- LiPd, slab cut parallel to the (11-20) plane, around 10 angstroms thick, outermost lithium swapped out for silver: DFT-PBEsol (remark: doubtful) density of states within about 0.2 eV of the Fermi energy 0.441 states/eV per atom